crystal  system  functional  result
antipolar orthorhombic Pbca ZrO2  in-plane lattice fixed to the polar phase's (101) plane at -3% biaxial strain, most stable orientation of this phase  r2SCAN+rVV10  volume per cation 32.63 Å³; average in-plane stress (positive = tensile, negative = compressive) -11.4 GPa
Be/Ge co-doped zinc-blende GaN (25% Be and 25% Ge, as fractions of cation sites)  zero pressure, one Ga24Be12Ge12N48 SQS  r2SCAN+rVV10  volume per cation 20.58 Å³
polar orthorhombic (Pca21) HfO2 with Y on 6.25% of the cation sites and Ta on 6.25% of the cation sites  (001) film at 0% biaxial strain, one quasi-random Hf28Y2Ta2O64 cell, uniform polarization reversal with oxygen crossing the cation planes, through Pbcm  r2SCAN+rVV10  transition-state volume per cation 32.55 Å³; calculated band-gap energy (at the transition state) 4.3 eV
HfO2 (polar orthorhombic Pca2₁) doped with Sr on 6.25% of the cation sublattice and charge-balanced by vacancies on 3.12% of O sites  biaxially strained (-2%) (111) film, single Hf30Sr2O62 SQS, coherent polarization reversal by exchange of the polar and nonpolar spacer layers  r2SCAN+rVV10  transition-state volume per cation 33.23 Å³; calculated band-gap energy (at the transition state) 4.3 eV
GaN (wurtzite), Cr content 16.7% of cation sites  zero pressure, one Ga40Cr8N48 SQS  r2SCAN+rVV10  volume per cation 22.73 Å³; c-to-a ratio 1.611; ū (cell-averaged internal parameter) 0.3793; net spin magnetization per simulation cell (FM initial moments) 24 Bohr magnetons
Mg-substituted Pbca Hf0.5Zr0.5O2 (antipolar orthorhombic), Mg/(all cations) = 6.25%, compensating O vacancy site fraction = 3.12%  epitaxially strained to the (111) plane of the polar phase at +2% biaxial strain, in its own lowest-energy orientation, single Hf15Zr15Mg2O62 SQS  r2SCAN+rVV10  volume per cation 33.98 Å³; average in-plane stress (positive = tensile, negative = compressive) 6.6 GPa
GaN (wurtzite), Ca content 16.7% and Sn content 16.7% of cation sites  zero pressure, single Ga32Ca8Sn8N48 SQS realization, lowest switching path found with all atoms free to move independently, 48 f.u.  r2SCAN+rVV10  transition-state volume per cation 26.03 Å³; c/a ratio at the saddle point 1.609; calculated band-gap energy (at the transition state) 0.9 eV
Ca,W-codoped polar orthorhombic ZrO2 (Pca2₁) with 6.25% Ca and 6.25% W on the cation sites  zero stress, single Zr28Ca2W2O64 SQS, homogeneous polarization switching via Pbcm, O ions crossing the cation planes  r2SCAN+rVV10  transition-state volume per cation 33.22 Å³; calculated band-gap energy (at the transition state) 2.9 eV